Calculated properties

## BN (F-43m), Mg on B's site next to a vacancy of N, charge +1, spin 1/2, about C3v symmetry, nucleus: B with 3 N at 1.48 to 1.49 Å, with the most spin, mean of 3 alike
PBEsol on HSE06 geometries results
isotropic ¹¹B hyperfine coupling a: 7.27 MHz
axial ¹¹B hyperfine coupling b (A∥ = a + 2b): 9.77 MHz
quadrupole coupling eQVzz/h of ¹¹B: 3.05 MHz
net spin on the atom (in its Voronoi cell): 0.154 electrons